{"compound": "OH-terminated α-quartz SiO₂(0001) (geminal silanols, 9.7 OH/nm²)", "system": "etch step (*O)2SiF2 + NH3(g) → (*O)SiF2(NH2) + *OH (NH3 breaking the Si-O back bond), 1.44 nm² cell", "method": "RPBE//r2SCAN+rVV10", "remark": "not checked against measurements", "E_ads = E(surface + reactant) − E(surface) − E(reactant) [eV]": -0.48, "E(product) − E(separated reactants) [eV]": 1.14, "ΔE_rxn (separated reactants → product, best site found) [eV]": 0.65}
{"compound": "amorphous Ga-Zn oxide (Ga:Zn = 1:5)", "system": "Zn atom (neighbours O at 1.94, 1.95, 2.00 and 2.08 Å; nearest metal Ga at 2.84 Å; 4.69 Å from the defect) at an O vacancy (charge +1; the missing O was bonded to 1 Ga and 3 Zn; nearest metals Ga at 1.7 Å, Zn at 1.9 Å, Zn at 2.5 Å, Zn at 2.7 Å and Ga at 3.2 Å)", "method": "HSE06 on r2SCAN geometries", "remark": "not checked against measurements; a learned potential made the glass; the isotropic part lacks core polarization; this form is never the stable one in HSE06", "a_iso(⁶⁷Zn) [MHz]": 5.9, "zinc-67 principal hyperfine parameter A of smallest magnitude [MHz]": 5.3, "intermediate-magnitude principal value of the ⁶⁷Zn hyperfine tensor [MHz]": 5.5, "largest-magnitude principal component of the zinc-67 hyperfine interaction [MHz]": 7.0}
{"compound": "Pt₃Ti", "space_group": "Pm3̄m", "system": "superlattice extrinsic stacking fault on (111), with a shift of 1/3[-1-12] on each of two neighbouring planes", "method": "DFT-r2SCAN", "remark": "this method missed its lab check", "fault energy per unit area [mJ/m²]": -78.2}
{"compound": "the Σ27 (115)[1-10] symmetric tilt grain boundary in diamond-cubic C", "method": "DFT-r2SCAN", "remark": "from thin grains and few k-points, so it can be tenths of an eV off; a lower structure may exist", "highest occupied level minus bulk valence band maximum [eV]": -0.40, "lowest unoccupied level relative to the bulk conduction band minimum [eV]": -0.21}
{"compound": "amorphous phase of In-Ga-Zn-O with 10:1:1 cation stoichiometry", "system": "Zn atom (bonded to 5 O at 1.99 to 2.09 Å), defect-free, quenched sample 4", "method": "r2SCAN with semicore states", "remark": "such values missed their lab check; a learned potential made the glass", "zinc-67 quadrupolar coupling C_Q [MHz]": 21.6}
{"compound": "amorphous form of Ga₂O₃", "system": "Ga atom (bonded to 4 O; to 5 O without the defect; 2.30 Å from the defect) at an O vacancy holding one H (charge +1; as H on metal; the missing O was bonded to 4 Ga; nearest metals Ga at 1.8 Å, Ga at 2.1 Å, Ga at 2.2 Å, Ga at 2.3 Å and Ga at 3.4 Å)", "method": "DFT-r2SCAN", "remark": "such values missed their lab check; a learned potential made the glass", "nuclear quadrupole coupling constant C_Q of ⁷¹Ga [MHz]": -16.8, "quadrupolar asymmetry": 0.88}
{"compound": "Mo (110), bare", "system": "reaction BuPO3H2 → C4H10O3P* + H* (by C-H scission; BuPO3H2 = butylphosphonic acid), 1.12 nm² cell", "method": "r2SCAN+rVV10", "dTS(C–H) of the bond cleaved in the reaction [Å]": 1.48, "lower bound on the imaginary frequency of the transition state [cm^-1]": 1108}
{"compound": "amorphous InGaZnO4 with 6.9 OH per nm²", "system": "Sn atom (in C8H25N4Sn; bonded to 4 N, and to O of the surface) of reacted Sn(NMe2)4 (turned into C8H25N4Sn (with H from the slab, on Ga and O)), coverage 0.86 per nm²", "method": "HSE06 ΔSCF on r2SCAN+rVV10 geometries", "remark": "not checked against measurements; one small patch, and a learned potential made the glass; the surface is metastable, as it has a lower form; other products may be lower", "core-level Sn 3d5/2 binding-energy shift (relative to Sn bonded to 4 N in gaseous Sn(NMe2)4) [eV]": 0.54}
{"compound": "post-reaction complex of the ligand exchange MoF₅ + Al(CH₃)₂Cl → MoClF₄ + Al(CH₃)₂F in the gas phase", "system": "doublet", "method": "ωB97X-D3(BJ) (ωB97X-V for some structures)", "molar entropy at 298 K and 1 bar referenced to the isolated reactants [J/(mol K)]": -194.7}
{"compound": "Ga dissolved interstitially in a-Si:H with 10% H", "system": "Fermi level at mid-gap", "method": "PBEsol on r2SCAN geometries", "remark": "not checked against measurements; a learned potential made the glass; the cell was lower at charge 0, which isn't counted", "stable charge state q [e]": 1}
{"compound": "amorphous Si3N4 with 4.3 NH2 and 4.3 NH per nm²", "system": "reaction N-H* + HfCp(NMe2)3 → N-Hf(C5H5)(NMe2)2* + HNMe2 (HfCp(NMe2)3 = (cyclopentadienyl)tris(dimethylamido)hafnium) at a full inhibitor layer of butylamine (bound by BuNH2 → C4H11N*; 1.7 per nm²), less one molecule per cell,, 1.16 nm² cell", "method": "optB88-vdW//r2SCAN+rVV10", "remark": "not checked against measurements; its edge-sharing tetrahedra may be unusually reactive; one patch of a glass that a learned potential made; the slab has a lower form", "energy of the transition state with respect to the separated reactants [eV]": -0.38, "activation energy Ea referenced to the adsorbed state [eV]": 1.08, "ETS(inhibited) − ETS(uninhibited), each at its best site [eV]": 0.23, "reaction energy from the separated reactants to the separated products [eV]": -0.99}
{"compound": "gaseous Ni(CO)", "system": "name: carbonylnickel", "method": "CCSD(T)//ωB97X-D3(BJ)", "remark": "a large triples correction", "adiabatic ionisation potential (AIP) [eV]": 7.80}